Relaxed structures from a DFT study of CHCHCCHCH adsorbed on Si-terminated HfSi(210) (axes b < c < a)

They can include metastable forms and reference structures, such as a clean host or a free molecule. Learned potentials proposed many of the starting structures, and made any amorphous part.

A slab (C5H4Hf24Si24), relaxed in rev-vdW-DF2 with the first 20 atoms held:
57
Lattice="11.48 0 0 -4.7718 9.3161 0 0 0 22.5" pbc="T T F"
Si 0.788 1.233 6
Si 4.815 4.577 6
Si -1.598 5.891 6
Si 2.429 9.235 6
Hf 9.566 1.217 6.156
Hf 3.223 2.393 6.156
Hf 7.18 5.875 6.156
Hf 0.837 7.051 6.156
Hf 6.514 2.595 6.669
Hf 0.172 3.771 6.669
Hf 4.129 7.253 6.669
Hf -2.214 8.428 6.669
Si 4.923 0.411 6.825
Si 8.95 3.754 6.825
Si 2.537 5.069 6.825
Si 6.564 8.412 6.825
Si 2.329 3.303 8.543
Si 7.395 4.618 8.543
Si -0.057 7.961 8.543
Si 5.009 9.276 8.543
Hf 0.74 1.111 8.731
Hf 4.694 4.625 8.755
Hf -1.673 5.763 8.768
Hf 2.291 9.277 8.757
Hf 1.642 5.995 9.244
Hf 6.777 7.149 9.239
Hf 4.035 1.339 9.25
Hf 9.196 2.512 9.289
Si 4.048 7.193 9.342
Si -2.318 8.422 9.334
Si 6.459 2.534 9.362
Si 0.08 3.778 9.382
Hf 4.957 9.196 11.141
Si -0.119 2.066 11.19
Hf 2.253 3.343 11.184
Si -2.542 6.827 11.248
Hf -0.136 8.014 11.19
Si 4.925 3.286 11.28
Hf 7.361 4.489 11.329
Si 2.566 7.968 11.363
Hf 1.623 0.152 11.596
Hf 6.704 1.224 11.619
Hf 4.408 5.914 11.616
Hf -0.895 4.748 11.727
Si 3.999 1.19 12.084
Si 1.591 5.836 12.056
Si 6.663 7.446 12.058
Si 9.029 2.383 12.155
C 6.343 5.85 13.047
C 8.722 5.04 13.211
C -1.352 3.112 13.529
C 7.445 5.229 13.733
H 5.42 5.805 13.681
H -0.577 2.538 14.044
C -1.747 4.362 13.984
H 7.218 4.737 14.688
H -1.332 4.827 14.886
